DFT (PBEsol) predicts that a 5-atom In cluster on β-Si3N4(10-10) with 4.5 NH2 and 4.5 NH per nm² (lowest form found, unreacted with the surface) (remark: the same calculation in r2SCAN+rVV10 missed its lab check) has a −E_form per atom of the adsorbed cluster, relative to isolated adatoms (positive = stable) of 1.01 eV, a per-atom atomisation energy of the adsorbed cluster into gas-phase atoms, leaving the clean slab of 1.77 eV and an E_3 + E_2 − EN (adsorbed clusters, N the total number of atoms) of 1.88 eV.